crystal	case	theory	remark	¹⁷O C_Q [MHz]
a-Ga-Zn-O (cation ratio Ga:Zn = 2:1)	O atom (bonded to 3 Ga; 3.97 Å from the defect) at an O vacancy (charge 0; the missing O was bonded to 2 Ga and 2 Zn; nearest metals Zn at 1.6 Å, Zn at 1.6 Å, Ga at 1.9 Å, Ga at 2.5 Å and Ga at 3.5 Å)	LAK on r2SCAN geometries	such values missed their lab check; a learned potential made the glass	4.99